compound & system & theory & remark & impurity segregation energy with respect to a substitutional lattice site in bulk Al$_{3}$Sc (negative if bound) [eV] \\
\hline
Zn substituting for Al at the Σ5 (310)[001] symmetric tilt grain boundary in L12 Al3Sc & substituting for Al 0.4 Å from the boundary plane, one solute atom per 1.06 nm² & r²SCAN & not checked against measurements & -0.25 \\